{"formula": "O (oxygen)", "sg": "C2/m, No. 12", "case": "at 3 GPa", "xc": "RS-DDH", "calculated Eg (direct) [eV]": 2.295}